The platinum–aluminum complex (Pt(Si)–Al(Si)) in c-Si (overall spin moment 1 μB when the defect charge is 0, 0 μB when it is -1) was studied in r2SCAN meta-GGA (remark: the spin is unsure; such energies were too low in their lab check), where its E_em^vert (e⁻ capture, initial q = 0) equals 0.13 eV, its vertical photoionization energy for electron emission from charge state -1 equals 0.40 eV, its vertical emission energy for radiative hole capture at charge state -1 equals 0.37 eV and its E_abs for hole photoemission to the valence band from q = 0 (vertical) equals 0.64 eV.

Within r2SCAN meta-GGA, a silver interstitial (Ag(i)) in α-Al2O3 (space group R-3c, #167) (net spin moment: 1 μB for charge 0, 0 μB for charge -1, metastable defect configuration for charge 0) (remark: one charge is never the lowest (negative U); such energies were too low in their lab check) is found to have an E_em^vert (e⁻ capture, initial q = 0) of 0.06 eV, a vertical photoionization energy for electron emission from charge state -1 of 3.44 eV, a vertical emission energy for radiative hole capture at charge state -1 of 3.71 eV and an E_abs for hole photoemission to the valence band from q = 0 (vertical) of 7.09 eV.